Calculated properties

crystal  space group  functional  density ρ [g cm⁻³]  formation energy ΔEcp relative to the most competing phases [meV atom⁻¹]  energy of cohesion [eV per atom]
LuCuTe2  R3m  r2SCAN+rVV10  7.44  27  4.40